At the DFT-r2SCAN level, tetragonal Be<sub>4</sub>Si<sub>3</sub>P<sub>2</sub>Se<sub>3</sub> [P-4m2] shows a D<sub>calc</sub> of 3.30 g cm⁻³, a signed distance to the hull of all other phases (positive above) of 25 meV atom⁻¹ and a cohesive energy per atom of 4.23 eV atom⁻¹.